Q: What does optB86b-vdW on r²SCAN geometries give for Re solute in Ni<sub>3</sub>Si (Pm-3m, cubic) (chemical potentials bounded by the elemental phases or spontaneous vacancy formation, competing compounds not considered) (remark: the same calculation in r2SCAN missed its lab check)?
A: The equilibrium E<sub>a</sub> for Ni-vacancy-assisted diffusion from the ground-state site, Ni-rich is 3.68 eV and the equilibrium activation energy Q for diffusion via Ni vacancies in the Si-rich limit, measured from its lowest-energy site is 1.85 eV.